Task: estimate the r2SCAN result for Ta substituting for Ti (14-fold site) in TiW [I4/mmm] (1 in 16).
Answer: substitution energy E$_{sub}$ -0.07 eV

Q: What does PBEsol give for Ba$_{3}$Zn$_{4}$Ge$_{2}$ [C2/m]?
A: The average DOS within approximately ±0.4 eV of the Fermi level is 0.610 states/eV per atom.

Task: estimate the r2SCAN result for neutral Ti on the Sb site (Ti$_{\mathrm{Sb}}$) (next to 2 Pt and 8 Ti) in Ti$_{10}$PtSb$_{5}$ [I422] (periodic cell with 32 atoms).
Answer: average DOS within approximately ±0.4 eV of the Fermi level 0.871 states/eV per atom

Task: estimate the r2SCAN+rVV10 result for the NiV$_{2}$O$_{6}$(010) surface [Amm2] (8.0 Å thick layer).
Answer: EA 6.81 eV

Q: What does r2SCAN give for the HgS(100) surface [Pmmn] (4.2 Å thick layer)?
A: The EA is 4.15 eV.

Task: estimate the PBEsol result for HfTaNb [I4mm].
Answer: average DOS within approximately ±0.2 eV of the Fermi level 1.369 states/eV per atom, mean carrier speed at the Fermi energy 3.637 10⁵ m/s, G$_{VRH}$ 48.52 GPa, Young's modulus (Voigt–Reuss–Hill average) 131.4 GPa, c$_{11}$ 228.5 GPa and c$_{12}$ 103.9 GPa

Q: What does PBEsol give for Cd substituting for Al (site 1 of 2) in In3AlAs4 [Pm] (1 in 4) (remark: doubtful)?
A: The net spin magnetic moment per cell is 0.229 μ_B and the max. atomic spin moment m$_{s}$ is 0.043 μ_B.

Q: What does HISS give for a vanadium substitutional on Ti in Ti$_{2}$AlC MAX phase (1 out of 16)?
A: The average DOS within approximately ±0.4 eV of the Fermi level is 0.259 states/eV per atom.

Q: What does sX-LDA give for the Rb$_{4}$BeP$_{2}$(11-20) surface [R-3m] (14.4 Å thick layer)?
A: The calculated band gap is 0.51 eV.

Q: What does vdW-DF-cx give for the Sr$_{5}$N$_{2}$Se$_{2}$(110) surface [C2/m] (9.2 Å thick layer)?
A: The EA is 2.24 eV.

Q: What does r2SCAN give for a Si substitutional on Ga (Si$_{\mathrm{Ga}}$) in ZrAuGa [Pnma] (1 out of 8)?
A: The substitution energy E$_{sub}$ is -0.12 eV.

Q: What does r2SCAN give for the Co$_{2}$Ni$_{3}$Cu$_{2}$(100) surface [I4mm] (6.1 Å thick layer)?
A: The net spin moment is 0.88 Bohr magnetons per atom.

Task: estimate the LDA result for the InGa$_{2}$B$_{2}$P$_{5}$(11-20) surface [R3m] (3.6 Å thick layer).
Answer: valence band maximum below the vacuum level 5.73 eV

Task: estimate the r2SCAN result for Sc$_{3}$IrGa$_{5}$ [P-62m].
Answer: volume per atom 17.4 Å3/atom

Q: What does PBEsol give for a Nb substitutional on Sc (Nb$_{\mathrm{Sc}}$) in CaScTiPt$_{2}$ [I-4m2] (1 out of 5)?
A: The average DOS within approximately ±0.4 eV of the Fermi level is 0.723 states/eV per atom.

Q: What does HSE06+D3 give for Sn3S4Se2 [R3]?
A: The calculated band gap is 2.05 eV.